Simulation summary

r2SCAN gives ScNbC2 (space group R-3m) (on the lattice of TiNbC2) a ρ0 × λ (∥ c) of 25.64 10⁻¹⁶ Ω m².

r²SCAN+D3(BJ) predicts that hexagonal magnesium diboride has a ρ0 × λ (∥ c) of 10.54 10⁻¹⁶ Ω m².

PBEsol predicts that the lanthanum titanium platinum germanide LaTiPt₂Ge₂ (space group P3̄m1, No. 164) (at the lattice parameters of LaScPt₂Ge₂) has a ρ0 × λ (∥ c) of 14.69 10⁻¹⁶ Ω m².

r2SCAN predicts that intermetallic SrTaIr₂Al (space group I4̄m2, No. 119) (at the lattice parameters of SrHfIr₂Al) has a ρ0 × λ (∥ c) of 19.95 10⁻¹⁶ Ω m².